Calculated properties

Si substituting for Ga (site 1 of 2) in In2GaAs3 in R3 (1 in 4) was studied in SevenNet-l3i5 (machine-learned potential), where its substitutional energy equals 0.8 eV.

A substitutional tantalum impurity at the hafnium site (Ta_Hf) in a sheet of HfSn2Se6 (1 in 4) was studied in DFT-LDA (remark: doubtful: it includes the strain energy of another functional's geometry), where its substitutional energy equals 1.2 eV.

Within r²SCAN, a substitutional silver impurity at the iridium site (Ag_Ir) (site 2 of 2) in MoIr2 in Pnma (1 in 16) is found to have a substitutional energy of 2.3 eV.

Within GGA-PBEsol, a substitutional barium impurity at the lanthanum site (Ba_La) (20-fold site) in LaCo4B in P6/mmm (1 in 6) is found to have a substitutional energy of 2.0 eV.

Within HSE, Cr substituting for Zr in ZrNi2Si2 in I4/mmm (1 in 5) is found to have a substitutional energy of 3.0 eV.

A substitutional cadmium impurity at the strontium site (Cd_Sr) (8-fold site) in strontium hafnate in Cmcm (1 in 8) was studied in GGA-PBEsol (remark: doubtful: the cell's symmetry or starting geometry may have kept it from a lower structure), where its substitutional energy equals 5.0 eV.

A substitutional iron impurity at the manganese site (Fe_Mn) in Mn4Al13Si4 in I-4m2 (1 in 8) was studied in r²SCAN (remark: doubtful), where its substitutional energy equals 0.0 eV.

Within DFT-LDA, a substitutional tellurium impurity at the cadmium site (Te_Cd) in greenockite (cadmium sulfide) (1 in 24) (remark: doubtful: it includes the strain energy of another functional's geometry) is found to have a substitutional energy of 3.1 eV.

Within r²SCAN, Zr substituting for Bi in Ca2BiAsO6 in Cmc21 (1 in 4) is found to have a substitutional energy of -4.7 eV.

Within r²SCAN+D3(BJ), a substitutional lead impurity at the tantalum site (Pb_Ta) in 2H-tantalum disulfide (1 in 8) is found to have a substitutional energy of 5.2 eV.

A substitutional phosphorus impurity at the selenium site (P_Se) in ordered ZrS1.5Se0.5 in C2/m (1 in 6) was studied in r²SCAN+D3(BJ), where its substitutional energy equals 2.5 eV.

A substitutional bromine impurity at the tellurium site (Br_Te) (site 3 of 3) in ordered MoS0.5Se0.75Te0.75 in P1 (1 in 6) was studied in DFT-LDA (remark: doubtful: it includes the strain energy of another functional's geometry), where its substitutional energy equals 0.2 eV.

Within r²SCAN+SOC, a substitutional niobium impurity at the molybdenum site (Nb_Mo) in MoPt2Cu in P4/mmm (1 in 8) is found to have a substitutional energy of -0.9 eV.

A substitutional palladium impurity at the silicon site (Pd_Si) in low quartz (silica) (1 in 18) was studied in vdW-DF-cx (remark: doubtful: it includes the strain energy of another functional's geometry), where its substitutional energy equals 11.2 eV.

A substitutional magnesium impurity at the calcium site (Mg_Ca) in SrCa2As2 in P-3m1 (1 in 12) was studied in GGA-PBEsol, where its substitutional energy equals 0.7 eV.

A substitutional aluminum impurity at the germanium site (Al_Ge) in Ti4Co7Ge6 in Im-3m (1 in 12) was studied in HSE, where its substitutional energy equals -0.2 eV.

A substitutional lead impurity at the arsenic site (Pb_As) in Sc5Co2As in Fmmm (1 in 4) was studied in vdW-DF3-opt2 (remark: doubtful: it includes the strain energy of another functional's geometry), where its substitutional energy equals 1.9 eV.

Within GGA-PBEsol, a substitutional strontium impurity at the cesium site (Sr_Cs) in Cs2KNiF6 in Fm-3m (1 in 8) is found to have a substitutional energy of -3.4 eV.

Within GGA-PBEsol, Ru substituting for Ir in CrIrGa2 in Fm-3m (1 in 8) is found to have a substitutional energy of -0.1 eV.

A substitutional tellurium impurity at the sulfur site (Te_S) (site 3 of 3) in SrAg2GeS3Se in P1 (1 in 12) was studied in r²SCAN, where its substitutional energy equals 1.0 eV.

Within GGA-PBEsol, a substitutional tantalum impurity at the chromium site (Ta_Cr) in FrCrN2 in Fd-3m (1 in 8) is found to have a substitutional energy of -1.0 eV.

Within r²SCAN, a substitutional iodine impurity at the selenium site (I_Se) (next to 1 Sb and 2 Y) in K2YSbSe4 in P2/m (1 in 16) (remark: doubtful: the cells may differ in a second way, such as a distortion that only some of them made, so their differences needn't come from the stated change) is found to have a substitutional energy of 1.1 eV.

A substitutional indium impurity at the cadmium site (In_Cd) (next to 4 Te) in ordered Mg0.5Cd0.5Se0.25Te0.75 in R3m (1 in 8) was studied in GGA-PBEsol, where its substitutional energy equals 0.8 eV.

Sb substituting for P (site 1 of 8) in In3Al5P8 in R3m (1 in 24) was studied in WC (remark: doubtful: it includes the strain energy of another functional's geometry), where its substitutional energy equals 1.2 eV.